{"compound": "Mn2CoAl2B2", "space_group": "Cmmm", "system": "substitutional Ni on the Co site (Ni_Co), site fraction 1/5", "method": "DFT (r2SCAN)", "density of states within about 0.4 eV of the Fermi level [states/eV per atom]": 0.337, "spin polarisation near the Fermi level [%]": 35.21, "net spin moment of the cell [μB]": 6.482, "largest spin moment on one atom [μB]": 0.841}